Simulation summary

formula  case  method  remark  result
OH-terminated MgO(111) with a bridging OH density of 13.1 nm⁻²  C atom (bonded to 3 H and Al; one of 2 alike) of intact adsorbed AlMe2Cl, 1.09 nm⁻² coverage  r2SCAN+rVV10  -  C–H bond length 1.10 Å; C–Al bond length 1.98 Å; height h above the top non-H atom of the adsorbate-free slab 2.9 Å
gaseous 1-isopropylcyclopentadiene (iPrCpH)  C atom (bonded to H and 2 C; C-C 1.35 to 1.46 Å; the lower in binding energy of 2 such), isolated molecule  r2SCAN+rVV10  -  C–H bond length 1.08 Å
dried amorphous SiO2 substrate with exposed, strained silicon sites and 1.4 × 10¹⁴ free OH groups per cm²  C atom (bonded to 2 H and 2 C) of intact adsorbed Si(nPr)(OMe)3, 0.69 nm⁻² coverage  r2SCAN+rVV10  one small patch, and a learned potential made the glass; the surface is metastable, as it has a lower form  C–H bond length 1.10 Å; minimum bond distance r_min(C–C) 1.52 Å; maximum bond distance r_max(C–C) 1.53 Å; height h above the top non-H atom of the adsorbate-free slab 1.7 Å
adsorbate-free Si(100) with buckled Si-Si dimers in a p(2×2) arrangement  C atom (in C2H5S; bonded to 2 H, C and S) of reacted EtSH (split into C2H5S (on Si) and H (on Si)), 0.85 nm⁻² coverage  r2SCAN+rVV10  other products may be lower  C–H bond length 1.09 Å; interatomic distance between bonded C atoms 1.52 Å; C–S bond length 1.84 Å; height h above the top non-H atom of the adsorbate-free slab 2.3 Å
hydroxylated monoclinic HfO2 (-111) facet with 2.3 terminal OH and 2.3 μ-OH groups per nm²  C atom (in C2H3O2; bonded to 3 H and C) of reacted acetic acid (split into C2H3O2 (on Hf) and H (on O)), 0.76 nm⁻² coverage  r2SCAN+rVV10  other products may be lower  C–H bond length 1.09 Å; interatomic distance between bonded C atoms 1.50 Å; height h above the top non-H atom of the adsorbate-free slab 2.2 Å
gaseous triphenylbismuth (BiPh3)  C atom (bonded to H and 2 C; the 2nd highest in binding energy of 3 such; one of 6 alike), one molecule in free space  r2SCAN+rVV10  -  C–H bond length 1.08 Å; interatomic distance between bonded C atoms 1.39 Å
pristine Ir(111)  C atom (bonded to 2 H and 2 C; C-C 1.52 Å) of intact adsorbed BuSH, 0.98 nm⁻² coverage  r2SCAN+rVV10  -  C–H bond length 1.10 Å; height h above the top non-H atom of the adsorbate-free slab 3.6 Å
pristine Mo(110)  C atom (bonded to H and 2 C, and to Mo of the surface; C-C 1.43 to 1.45 Å, C-surface Mo 2.20 Å; one of 2 alike) of intact adsorbed pyridine, 0.89 nm⁻² coverage  r2SCAN+rVV10  -  C–H bond length 1.08 Å; height h above the top non-H atom of the adsorbate-free slab 2.3 Å
gaseous trimethoxyborane (B(OMe)3)  C atom (bonded to 3 H and O; one of 3 alike), isolated molecule  r2SCAN+rVV10  -  C–H bond length 1.09 Å; C–O bond length 1.42 Å
(0001) face of ruthenium with 25% of its hcp hollows filled by oxygen in a 2×2 superstructure  C atom (in C7H5O2Ru; bonded to H, 2 C and Ru; one of 5 alike) of reacted RuCpEt(CO)2 (split into C7H5O2Ru (on Ru) and C2H5 (on Ru)), 0.99 nm⁻² coverage  r2SCAN+rVV10  other products may be lower  C–H bond length 1.08 Å; minimum bond distance r_min(C–C) 1.42 Å; maximum bond distance r_max(C–C) 1.43 Å; C–Ru bond length 2.25 Å; height h above the top non-H atom of the adsorbate-free slab 2.6 Å
surface-hydroxylated bixbyite-structured In2O3(111) bearing 3.4 bridge-bonded OH per nm²  C atom (in C6H6N; bonded to H and 2 C; one of 5 alike) of the adsorbed product of the step OH* + aniline → NHPh* + H2O, 0.56 nm⁻² coverage  r2SCAN+rVV10  the product may have lower forms  C–H bond length 1.08 Å; minimum bond distance r_min(C–C) 1.39 Å; maximum bond distance r_max(C–C) 1.43 Å; height h above the top non-H atom of the adsorbate-free slab 0.8 Å
beta-Si3N4  C incorporated on the N sublattice paired with a H interstitial, q = 0, point group Cs  PBEsol at r2SCAN's lattice  -  length of the defect's C-H bond 1.119 Å
gaseous N,N'-diisopropylacetamidine (HiPr-amd)  C atom (bonded to H, N and 2 C; C-N 1.45 Å, C-C 1.52 to 1.53 Å), one molecule in free space  r2SCAN+rVV10  -  C–H bond length 1.10 Å
gaseous methoxo(methyl)bis(methylcyclopentadienyl)hafnium (Hf(MeCp)2Me(OMe))  C atom (bonded to H, 2 C and Hf; C-C 1.41 to 1.42 Å, C-Hf 2.53 Å; one of 4 alike), one molecule in free space  r2SCAN+rVV10  -  C–H bond length 1.08 Å
gaseous diethoxy(methyl)silane (SiHMe(OEt)2)  C atom (bonded to 3 H and C; one of 2 alike), isolated molecule  r2SCAN+rVV10  -  C–H bond length 1.09 Å; interatomic distance between bonded C atoms 1.51 Å
InGaZnO4 (amorphous, 6.9 surface OH per nm²)  C atom (bonded to 2 H, O and C) of intact adsorbed EtOH, 0.86 nm⁻² coverage  r2SCAN+rVV10  one small patch, and a learned potential made the glass; the surface is metastable, as it has a lower form  C–H bond length 1.09 Å; C–O bond length 1.44 Å; interatomic distance between bonded C atoms 1.51 Å; height h above the top non-H atom of the adsorbate-free slab -1.0 Å
hydroxylated bixbyite Y2O3(111), with 3.1 bridging OH per nm²  C atom (in C3H9Si; bonded to 3 H and Si; one of 3 alike) of the adsorbed product of the step O-H* + SiMe3(NMe2) → O-SiMe3* + HNMe2, coverage 0.52 per nm²  r2SCAN+rVV10  the product may have lower forms  C–H bond length 1.09 Å; C–Si bond length 1.87 Å; height h above the top non-H atom of the adsorbate-free slab 2.7 Å
gaseous ethoxytrimethylsilane (SiMe3(OEt))  C atom (bonded to 3 H and C), one molecule in free space  r2SCAN+rVV10  -  C–H bond length 1.09 Å; interatomic distance between bonded C atoms 1.51 Å
uncovered (111) face of CoSi2 with a terminal silicon–cobalt–silicon trilayer  C atom (bonded to 3 H and N; one of 6 alike) of intact adsorbed ZrCp(NMe2)3, 0.91 nm⁻² coverage  r2SCAN+rVV10  -  C–H bond length 1.09 Å; C–N bond length 1.48 Å; height h above the top non-H atom of the adsorbate-free slab 2.4 Å
bare α-Al2O3(0001)  C atom (bonded to 3 H and N; one of 4 alike) of intact adsorbed Hf(NEtMe)4, coverage 0.73 per nm²  r2SCAN+rVV10  -  C–H bond length 1.09 Å; C–N bond length 1.48 Å; height h above the top non-H atom of the adsorbate-free slab 2.8 Å
pristine Cu(111)  C atom (in CH3Zn; bonded to 3 H and Zn) of reacted ZnMe2 (split into CH3Zn (on Cu) and CH3 (on Cu)), 1.14 nm⁻² coverage  r2SCAN+rVV10  other products may be lower  C–H bond length 1.09 Å; C–Zn bond length 1.94 Å; height h above the top non-H atom of the adsorbate-free slab 3.9 Å
gaseous thiophene  C atom (bonded to H and 2 C; one of 2 alike), one molecule in free space  r2SCAN+rVV10  -  C–H bond length 1.08 Å; minimum bond distance r_min(C–C) 1.37 Å; maximum bond distance r_max(C–C) 1.42 Å
bare RuAl(110)  C atom (bonded to 2 H, C and S) of intact adsorbed BuSH, coverage 1.00 per nm²  r2SCAN+rVV10  at best metastable, as a reacted form is lower  C–H bond length 1.09 Å; interatomic distance between bonded C atoms 1.52 Å; C–S bond length 1.85 Å; height h above the top non-H atom of the adsorbate-free slab 3.1 Å
gaseous bis(acetylacetonato)zinc (Zn(acac)2)  C atom (bonded to H and 2 C; one of 2 alike), one molecule in free space  r2SCAN+rVV10  -  C–H bond length 1.08 Å; interatomic distance between bonded C atoms 1.40 Å
gaseous bis(1-dimethylamino-2-methyl-2-propoxo)tin (Sn(dmamp)2)  C atom (bonded to 3 H and C; one of 4 alike), one molecule in free space  r2SCAN+rVV10  -  C–H bond length 1.09 Å; interatomic distance between bonded C atoms 1.53 Å
hydroxylated anatase TiO2(001) surface (4.7 terminal OH/nm²)  C atom (bonded to 2 H, C and S) of intact adsorbed EtSH, 0.78 nm⁻² coverage  r2SCAN+rVV10  the real surface's full reconstruction is left out  C–H bond length 1.09 Å; interatomic distance between bonded C atoms 1.52 Å; C–S bond length 1.83 Å; height h above the top non-H atom of the adsorbate-free slab 1.6 Å
bare TiN(100)  C atom (bonded to 3 H and C) of intact adsorbed Pt(MeCp)Me3, coverage 0.86 per nm²  r2SCAN+rVV10  partly dissociated, with a bond stretched by over 18%  C–H bond length 1.10 Å; interatomic distance between bonded C atoms 1.49 Å; height h above the top non-H atom of the adsorbate-free slab 2.6 Å
gaseous trichloro(propyl)silane (Si(nPr)Cl3)  C atom (bonded to 2 H and 2 C), isolated molecule  r2SCAN+rVV10  -  C–H bond length 1.09 Å; minimum bond distance r_min(C–C) 1.52 Å; maximum bond distance r_max(C–C) 1.53 Å
hydroxylated monoclinic ZrO2(-111), with 4.5 bridging OH per nm²  C atom (bonded to 2 H, C and S) of intact adsorbed EtSH, coverage 0.75 per nm²  r2SCAN+rVV10  at best metastable, as a reacted form is lower  C–H bond length 1.09 Å; interatomic distance between bonded C atoms 1.52 Å; C–S bond length 1.83 Å; height h above the top non-H atom of the adsorbate-free slab 2.0 Å
bare W(110)  C atom (in C8H10O2Ru; bonded to 2 H, C and Ru; one of 2 alike) of the adsorbed product of the step Ru(dmbd)(CO)3 → Ru(dmbd)(CO)2* + CO* (dmbd = 2,3-dimethylbutadiene), coverage 0.88 per nm²  r2SCAN+rVV10  the product may have lower forms  C–H bond length 1.08 Å; interatomic distance between bonded C atoms 1.42 Å; C–Ru bond length 2.23 Å; height h above the top non-H atom of the adsorbate-free slab 4.0 Å
gaseous bis(dimethylamino)dimethylsilane (SiMe2(NMe2)2)  C atom (bonded to 3 H and Si; one of 2 alike), isolated molecule  r2SCAN+rVV10  -  C–H bond length 1.09 Å; C–Si bond length 1.87 Å
pristine Rh(111)  C atom (bonded to H, 2 C and Hf; one of 5 alike) of intact adsorbed HfCp(NMe2)3, 1.01 nm⁻² coverage  r2SCAN+rVV10  -  C–H bond length 1.08 Å; minimum bond distance r_min(C–C) 1.40 Å; maximum bond distance r_max(C–C) 1.42 Å; C–Hf bond length 2.62 Å; height h above the top non-H atom of the adsorbate-free slab 5.1 Å